Q: What does DFT-r2SCAN give for Nb2AgCu3 in P3m1?
A: The density of states within about 0.2 eV of the Fermi level is 0.616 states/eV per atom.

Task: estimate the DFT-PBEsol result for LiCd2Al2 in P4/nmm (remark: doubtful).
Answer: density of states within about 0.2 eV of the Fermi level 0.358 states/eV per atom

Q: What does AM05 give for Co2Si in P63/mmc?
A: The density of states within about 0.2 eV of the Fermi level is 0.916 states/eV per atom.

Q: What does DFT-PBEsol give for ZrGa2-type TiAl2 (-1.2% isotropic strain within the (001) plane)?
A: The density of states within about 0.2 eV of the Fermi level is 0.424 states/eV per atom, the energy relative to the unstrained cell is 3.337 meV/atom and the mean in-plane stress, positive in tension is -2.818 GPa.

Task: estimate the DFT-PBE result for half-Heusler MgNiBi in F-43m (under 1 GPa pressure).
Answer: density of states within about 0.2 eV of the Fermi level 0.491 states/eV per atom and mean Fermi velocity 6.578 10⁵ m/s

Task: estimate the LAK result for MgLi in Pm-3m (on the lattice of MgAg).
Answer: density of states within about 0.2 eV of the Fermi level 0.367 states/eV per atom and mean Fermi velocity 9.891 10⁵ m/s

Q: What does optB88-vdW give for ScZn2Te3F in P-6m2 (remark: doubtful)?
A: The density of states within about 0.2 eV of the Fermi level is 0.151 states/eV per atom.

Task: estimate the DFT-PBEsol result for Y3TiO6 in P-62m (+2% (0001) biaxial strain, out-of-plane dimension fixed).
Answer: density of states within about 0.2 eV of the Fermi level 0.474 states/eV per atom, spin polarisation near the Fermi level 71.18 %, largest spin moment on one atom 0.506 μB, energy relative to the unstrained cell 8.542 meV/atom and mean in-plane stress, positive in tension 4.176 GPa

Q: What does WC give for AuAg2In in Fm-3m (under 6 GPa pressure)?
A: The density of states within about 0.2 eV of the Fermi level is 0.248 states/eV per atom and the mean Fermi velocity is 14.16 10⁵ m/s.

Q: What does DFT-PBE give for HgSnAsBi in R3m (using the HgGeAsBi cell parameters)?
A: The density of states within about 0.2 eV of the Fermi level is 0.455 states/eV per atom and the mean Fermi velocity is 4.573 10⁵ m/s.

Q: What does DFT-PBEsol give for NiAs-type MoN in P63/mmc?
A: The density of states within about 0.2 eV of the Fermi level is 0.462 states/eV per atom and the mean Fermi velocity is 7.021 10⁵ m/s.

Q: What does RPBE give for L12 Pt3Zn in Pm-3m?
A: The density of states within about 0.2 eV of the Fermi level is 0.931 states/eV per atom and the mean Fermi velocity is 4.190 10⁵ m/s.

Task: estimate the DFT (LDA) result for RuO2 in P42/mnm (-1.2% isotropic strain within the (001) plane).
Answer: density of states within about 0.2 eV of the Fermi level 0.539 states/eV per atom

Task: estimate the rev-vdW-DF2 result for GaAs in P63/mmc (remark: doubtful).
Answer: density of states within about 0.2 eV of the Fermi level 0.138 states/eV per atom

Q: What does r2SCAN+D3(BJ) give for MgPb in P4/mmm (+2.4% isotropic strain within the (001) plane)?
A: The density of states within about 0.2 eV of the Fermi level is 0.403 states/eV per atom, the mean Fermi velocity is 13.22 10⁵ m/s and the mean in-plane stress, positive in tension is 1.959 GPa.

Q: What does DFT-r2SCAN give for TiNbAlC in P-3m1 (+2.4% strain applied along the [0001] axis)?
A: The density of states within about 0.2 eV of the Fermi level is 0.285 states/eV per atom, the energy relative to the unstrained cell is 6.496 meV/atom and the uniaxial stress, positive in tension is 6.239 GPa.

Q: What does DFT-PBEsol give for A15 Nb3Al in Pm-3n (-0.5% isotropic strain within the (110) plane)?
A: The density of states within about 0.2 eV of the Fermi level is 1.390 states/eV per atom and the mean in-plane stress, positive in tension is -0.270 GPa.

In experiments on Pd (Fm-3m), the shear modulus is 44 GPa (fcc), the Young's modulus is 123 GPa (polycrystal, 293 K), the C11 is 234 GPa and the C12 is 176.1 GPa (0 K, adiabatic).
Task: estimate the PBE+rVV10L result for Pd.
Answer: density of states within about 0.2 eV of the Fermi level 2.194 states/eV per atom, mean Fermi velocity 2.842 10⁵ m/s, shear modulus (Hill average) 47.74 GPa, Young's modulus (Hill average) 131.6 GPa, elastic constant C11 217.0 GPa and elastic constant C12 163.0 GPa

In experiments on Mn0.50Zn0.50 (alloy, β1, CsCl type, Pm-3m), the ordered moment is 3.4 μB (for Mn, canted, total Mn moment, neutron diffraction).
Q: What does revPBE give for MnZn in Pm-3m?
A: The density of states within about 0.2 eV of the Fermi level is 0.484 states/eV per atom, the mean Fermi velocity is 3.153 10⁵ m/s, the spin polarisation near the Fermi level is -46.25 % and the largest spin moment on one atom is 2.813 μB.

Task: estimate the PW91 result for Zr4PtZn in C2/m.
Answer: density of states within about 0.2 eV of the Fermi level 0.707 states/eV per atom

Task: estimate the DFT-PBEsol result for Au3Cu4 in Imm2 (-1% isotropic strain within the (001) plane).
Answer: density of states within about 0.2 eV of the Fermi level 0.276 states/eV per atom and energy relative to the unstrained cell 1.717 meV/atom

Q: What does DFT-PBEsol give for MnFePd3Pt3 in Amm2 (on the lattice of MnFePd3Ni3)?
A: The density of states within about 0.2 eV of the Fermi level is 0.727 states/eV per atom, the spin polarisation near the Fermi level is -3.62 % and the largest spin moment on one atom is 3.483 μB.

Task: estimate the DFT-PBE result for PdAuSn8 in C222 (+3% biaxial strain in the (100) plane) (remark: doubtful).
Answer: density of states within about 0.2 eV of the Fermi level 0.474 states/eV per atom and energy relative to the unstrained cell 8.028 meV/atom

Q: What does DFT (LDA) give for CaCu5-type LaNi5 in P6/mmm?
A: The density of states within about 0.2 eV of the Fermi level is 1.189 states/eV per atom, the largest spin moment on one atom is 0.001 μB and the spin polarisation near the Fermi level is -22.92 %.